Calculated properties

compound	case	method	remark	common logarithm of the net per-site reaction rate in s⁻¹ at 150 °C, competition from other reactions ignored	common logarithm of the net per-site reaction rate in s⁻¹ at 250 °C, competition from other reactions ignored	common logarithm of the net per-site reaction rate in s⁻¹ at 350 °C, competition from other reactions ignored	common logarithm of the net per-site reaction rate in s⁻¹ at 450 °C, competition from other reactions ignored
alpha-cristobalite SiO2(101) with 4.9 surface NH2 sites/nm²	reaction N-H* + SiMe3(NMe2) → N-SiMe3* + HNMe2 (SiMe3(NMe2) = (dimethylamino)trimethylsilane), cell footprint 1.63 nm², gas pressure set to 10 Pa	transition-state theory on ωB97M-V//r2SCAN+rVV10	r2SCAN+rVV10 missed its lab check on sticking probabilities; the slab has a lower form; the surface is metastable, as it has a lower form	-11.6	-9.8	-8.7	-7.8